Crystal & Symmetry & Case & Theory & Remark & Result \\
\hline
the reaction cyclo[CH2CH2CH2CH2CH]* → cyclo[CH2CH2CH2CHCH]* + H* on Al/Ru-terminated RuAl(110) & - & - & RPBE//rev-vdW-DF2 & not checked against measurements & Δ_rE for separately adsorbed species -0.39 eV \\
adsorbate-free TiN(100) & - & ordered monolayer of the carboxylic acid C7H5F9O2 (R-COOH → RCOO* + ½ H2, R = 1H,1H,2H,2H-perfluorohexyl), areal density 3.2 nm⁻², 2-molecule supercell & rev-vdW-DF2 & - & number of gauche defects in the tails 0 per cell; average number of bonds to the surface 2 per molecule; mean O_ads–Ti_surf bond length 2.08 Å \\
NH3(ads) on Ru(0001) (1.9 CH3C5H4/nm² preadsorbed) & - & supercell area of 1.59 nm² & rev-vdW-DF2 & - & minimum adsorbate–surface N–Ru distance 2.21 Å; longest N–H bond in the adsorbed species 1.03 Å \\
vitreous Na2Si2O5 & - & reaction Na-O + H2 → Na-H + H-O of one molecule with one Na-O bond, at a representative 2.23 Å Na–O bond, with the attacked Na coordinated by 5 O, and the leaving O by 1 Si and 3 Na at 97°, 97° and 134° to that bond & r2SCAN+rVV10 & a learned potential made the glass; other bonds change too; the attacked bond doesn't fully break & zero-point energy correction to the transition-state energy relative to the free gas and the empty glass 0.14 eV; ZPE correction to ΔE_rxn (relative to the separated gas molecule and glass) 0.16 eV \\
vacancy-compensated Ag-doped ZrO2 in the antipolar Pbca structure, 6.25% Ag on cation sites, 4.69% V_O on O sites & - & unstressed, disorder represented by a single Zr30Ag2O61 quasirandom cell & r2SCAN+rVV10 & not checked against measurements & smallest pseudocubic lattice constant 5.022 Å; intermediate axis length of the pseudocubic unit cell 5.131 Å; maximum pseudocubic lattice parameter 5.257 Å \\
a-SiO2 at a surface coverage of 4.1 OH/nm² & - & reaction (O)2Sn(NMe2)2* + H2O → (O)2Sn(NMe2)(OH)* + HNMe2 (co-reactant's ligand exchange; following O-H* + Sn(NMe2)4 → O-Sn(NMe2)3* + HNMe2 and then O-H* + O-Sn(NMe2)3* → (O)2Sn(NMe2)2* + HNMe2; the grafted Sn is bonded to two O of the surface), cell area 1.45 nm² & transition-state theory on rev-vdW-DF2//r2SCAN+rVV10 & r2SCAN+rVV10 missed its lab check on barriers; one patch of a glass that a learned potential made; the products lie above the transition state & log10(k/s⁻¹) from the adsorbed state at 300 °C 9.7; log10(k/s⁻¹) from the adsorbed state at 400 °C 10.2 \\
alpha-Bi2Se3 & - & H_{Se}, Wyckoff 6c, CN = 3 (Bi), d_avg = 2.85 Å & DD-RSH-CAM & this method missed its lab check & maximum stable charge state, q_max 1 e; lowest stable net charge 0.00 e \\
gaseous Cr(CO)4(NCMe) & - & name: (acetonitrile)tetracarbonylchromium & PBE0-D3(BJ)//ωB97X-D3(BJ) & not checked against measurements; the double hybrid and the other functionals disagree & vertical ionisation energy (VIE) 7.12 eV; vertical electron affinity EA_v 1.04 eV \\
4H-SiC & P63mc & Ca on Si's site, 4H polytype, charge +1, spin 3/2, on the quasi-cubic site of Si, about Cs symmetry, nucleus: C with 4 Si at 1.87 to 1.90 Å, 2.79 Å from the atom with the most spin, mean of 3 alike & r2SCAN on HSE06 geometries & a state with opposed spins is lower; the ground state is unsure; in a test radical the isotropic part was over 25% off the all-electron value & ¹³C Fermi contact term a 6.32 MHz; dipolar ¹³C hyperfine coupling constant T (A∥ = a_iso + 2T) 2.07 MHz \\
Zr-doped Zn2SnO4 (P4122), 6.25% Zr_Zn, 1.5×10²¹ cm⁻³ & - & charge-neutral periodic doping, site bonded to 6 oxygen atoms, cell fixed to the undoped r2SCAN lattice, dopant site symmetry 2, no spin-orbit interaction & r²SCAN & not checked against measurements; another form is close in energy, and other methods may prefer it & E_F − E_CBM of the pure host at equal electron concentration with a homogeneous compensating background charge 1.934 eV \\
near-interface carbon interstitial in SiO2/4H-SiC(1-100) & - & 1.0 Å into the amorphous SiO2 from interface 2, bonded to 1 C + 1 O at charge +2, bonded to 1 C + 1 O + 1 Si at charge -2 & HSE & one site in one model; includes a wider rearrangement of the stack; the defect moves or rebonds away from this site; not converged with the cell's size; this method missed its lab check; includes rebonding & mass-weighted atomic displacement on charge capture or emission, ΔQ (+2/0) 14.9 amu^½ Å \\
elementary step CHCNH* + * → CCNH* + H* on Pt(111) & - & - & r2SCAN+rVV10//rev-vdW-DF2 & the same calculation in rev-vdW-DF2 missed its lab check & transition-state energy relative to the adsorbed reactant 0.74 eV \\
amorphous GaZnO_x (Ga/Zn = 1/1) & - & O atom (bonded to 1 Ga and 2 Zn at 1.84 to 1.95 Å), pristine, quenched model 5 & r²SCAN & such values missed their lab check; a learned potential made the glass & ¹⁷O NMR quadrupolar coupling parameter C_Q 5.34 MHz; η (EFG) 0.81 \\
CoSi2 & Fm-3m, no. 225 & Sc_{Co} & optB86b-vdW on r2SCAN geometries & not checked against measurements & solution energy of Sc relative to bulk Sc and bulk Co 2.97 eV \\
reaction MoCp2Cl2* → MoCpCl2* + (Cp)* on Mo(110) precovered with 14.3 Zn per nm² & - & supercell area of 1.75 nm² & harmonic transition-state theory on r2SCAN+rVV10//rev-vdW-DF2 & the same calculation in rev-vdW-DF2 missed its lab check on clean surfaces' barriers; the path may rise further; only an estimate, as no saddle converged; may be too fast, as any rise to the separated fragments isn't counted & base-10 logarithm of the forward reaction rate constant in s⁻¹ at 200 °C -2.0; base-10 logarithm of the forward reaction rate constant in s⁻¹ at 300 °C 0.7; base-10 logarithm of the forward reaction rate constant in s⁻¹ at 400 °C 2.6; log10 of the reactive sticking coefficient at 300 °C -3.5 \\
SnF4(001) & - & ligand transfer F* + SiCl3(CH3) → Cl* + SiFCl2(CH3), which hands Cl to a top Sn atom (originally bonded to 6 F), 1.65 nm² supercell & transition-state theory on rev-vdW-DF2//r2SCAN+rVV10 & r2SCAN+rVV10 missed its lab check on barriers & log10 of the rate in s⁻¹ at which a free site reacts over the barrier with the gas at 1 Torr, 150 °C -7.1; log10 of the rate in s⁻¹ at which a free site reacts over the barrier with the gas at 1 Torr, 250 °C -5.8; log10 of the rate in s⁻¹ at which a free site reacts over the barrier with the gas at 1 Torr, 350 °C -4.8; log10(k/s⁻¹) from the adsorbed state at 150 °C 2.1; log10(k/s⁻¹) from the adsorbed state at 250 °C 3.9; log10(k/s⁻¹) from the adsorbed state at 350 °C 5.1 \\
m-HfO2 & - & Al_{Hf}–Al_{Hf} complex, total magnetic moment 1 μB for q = -1 and 0 μB for q = -2, metastable configuration at q = -2 & HSE & one charge is never the lowest (negative U); one vibration describes it poorly; from an extrapolated curve; such values missed their lab check & Huang-Rhys parameter for charge state -1, from the relaxed geometry of charge state -2 28 \\
reaction intermediate (NbF5 + SiHCl → Nb(SiHClF)F4, insertion, gas phase) & - & S = 0, old bonds retained and new bonds formed, not on the reaction path & ωB97X-D3(BJ) & - & entropy with respect to the infinitely separated reactants (298 K, 1 bar) -159.4 J/(mol K); length of the extra niobium-hydrogen bond connecting the two reaction partners 1.89 Å; Mayer bond order (MBO) of the additional Nb–H bond linking the reactants 0.55; Hirshfeld charge of the first reactant fragment 0.00 e \\
Al4Sb3As & P-43m, no. 215 & Sn_{Sb}, chemically ordered alloy & r2SCAN+rVV10 & this charge state isn't settled & Bader charge of the Sn atom in charge state +1 -1.35 e \\
bare Al(111) & - & ordered monolayer of the thiol C7H8S (R-SH → RS* + ½ H2, R = benzyl), 4.84 molecules per nm², 2 per cell & BEEF-vdW on rev-vdW-DF2 geometries & not checked against measurements & φ (uncoated substrate) 4.29 eV \\
a-SiO_x with x = 1.75 (simulation cell: Si40O70) & - & reaction Si-Si + NH3 → Si-NH2 + H-Si of one molecule with one Si-Si bond, attack on Si bonded to 3 O and 1 Si at one representative 2.32 Å bond, displacing Si bonded to 2 O and 2 Si at 106°, 106° and 117° to the breaking bond & transition-state theory on r2SCAN+rVV10 & not checked against measurements; the glass is a bond-switching model; other bonds change too; may be several orders of magnitude too high; includes the molecule's move from another atom, where it may react more easily; the search may have missed a lower form; no tunnelling or back reaction & log10 of the rate constant in s⁻¹ from the pre-reaction complex at 25 °C -36.0 \\
interstitial O in amorphous Ga-Zn oxide (Ga:Zn = 5:1) & - & at a site where it rests at charge 0 as a peroxide ion, with O bonded to Ga at 2.00 Å, Zn at 2.32 Å, and O bonded to Ga at 1.89 Å, Ga at 1.93 Å & HSE & a learned potential made the glass; not checked against measurements, and a related check on crystals missed; a single hole may be bound too weakly; one site in one model & (0/−) thermodynamic transition level below the conduction band edge 1.59 eV; (−/2−) thermodynamic transition level below the conduction band edge 2.06 eV; (0/−) thermodynamic transition level above the valence band edge 1.74 eV; (−/2−) thermodynamic transition level above the valence band edge 1.27 eV \\
BAs & F-43m & in biaxial tension in (111), equal strains in the plane, free along its normal & r²SCAN & - & relative volume change at 24% biaxial strain 48.2 % \\
amorphous In-Ga oxide (In:Ga = 1:2) & - & O atom (of a hydroxyl; neighbours Ga at 1.85 Å (which has 4 O), In at 2.15 Å (6 O); H at 0.974 Å; 0.97 Å from the defect) at interstitial H (charge +1; as a hydroxyl; nearest metals Ga at 2.4 Å, In at 2.6 Å, In at 2.7 Å, In at 3.0 Å and Ga at 3.1 Å) & LAK on r2SCAN geometries & such values missed their lab check; a learned potential made the glass; the sign means little, as η is near 1 & ¹⁷O NMR quadrupolar coupling parameter C_Q -7.01 MHz; η (EFG) 0.95 \\
clean (101)-oriented anatase-type TiO2 surface & - & surface Ti atom (bonded to 5 O, and to O of the adsorbate; 0.8 Å below the adsorbate-free surface's top heavy atom) beside intact adsorbed O3, surface coverage 0.86 nm⁻² & r2SCAN ΔSCF on r2SCAN+rVV10 geometries & less sure for a transition metal in a compound & Ti 2p3/2 relative binding energy (substrate line set to zero) -0.04 eV; initial-state contribution to the Ti 2p3/2 core-level shift relative to the substrate peak -0.25 eV; Ti 2p3/2 core-level shift from the substrate line (final-state part only) 0.21 eV \\
interstitial H near the interface of amorphous HfO2 on amorphous SiO2 & - & 3.4 Å into the amorphous SiO2 from interface 1, bonded to 1 O at charge +1, bonded to 1 Si at charge -1 & HISS & one site in one model; shallow levels aren't counted & most stable defect charge state with the Fermi energy at the amorphous HfO2 valence-band edge 1 e; charge state of lowest formation energy at the conduction band minimum of amorphous HfO2 -1 e \\
Ir(EtCp)(CO)2 + NH2 → Ir(cyclo[C(CHCH3)CHCHCHCH])(CO)2 + NH3 in the gas phase & - & - & transition-state theory with Eckart tunneling on ωB97M-V//ωB97X-D3(BJ) & not checked against measurements & log10 P_rxn (per collision, T = 100 °C, high-pressure limit) -6.7; log10 P_rxn (per collision, T = 200 °C, high-pressure limit) -6.3; log10 P_rxn (per collision, T = 300 °C, high-pressure limit) -6.0; log10 P_rxn (per collision, T = 400 °C, high-pressure limit) -5.7 \\
AlN(0001) surface with 75% of the surface Al sites terminated by NH2 and 25% by NH3 & - & band of the Al-N stretch of NH3 bonded to Al (mixed with the motion of the slab's own bonds; wag of NH2 bonded to Al; 5 modes per cell), 1.0 nm² surface cell & GGA-PBEsol & the slab has an unscreened polarization field & mean length of the bonds involved in the stretch 1.931 Å \\
[Cd(HSO4)(H2O)5]⁺(aq) & - & octahedral, singlet, ligand bound by 1 sulfuryl O, protonated at sulfuryl O; ligand, in any protonation state: sulfate & ωB97M-V/SMD//B3LYP-D4 with 12 explicit outer waters & - & intrinsic atomic orbital charge summed over the explicit outer waters 0.46 e \\
Ge4SeS3 & P-1 & interstitial Si, an ordered alloy & DD-RSH-CAM & a charge may not be stable; a lower state may be missing; a further charge may be stable; this method missed its lab check & maximum stable charge state, q_max 4 e \\
a single Au adatom on Ir(110) & - & - & GGA-PBEsol & - & nearest-neighbour distance to Ir at the preferred adsorption site 2.69 Å; height above the topmost atom of the clean surface at the most stable adsorption site 1.41 Å; Bader partial charge at the energetically preferred site -0.16 e; absolute Hirshfeld spin moment of the adatom at its most stable site 0.00 μ_B \\
monoclinic ZrO2 & P2_1/c, no. 14 & Be_{Zr}, total magnetic moment 0 μB for q = 0 and 1 μB for q = -1, metastable configuration at q = 0 & HSE & it has rearranged away from the named sites; the same atoms are lower as another defect; one charge is never the lowest (negative U); from an extrapolated curve; such values missed their lab check & lattice relaxation energy in charge state 0, starting from the relaxed structure of charge state -1 2.60 eV; Huang-Rhys parameter for charge state 0, from the relaxed geometry of charge state -1 42; lattice relaxation energy in charge state -1, starting from the relaxed structure of charge state 0 4.33 eV; Huang-Rhys parameter for charge state -1, from the relaxed geometry of charge state 0 110 \\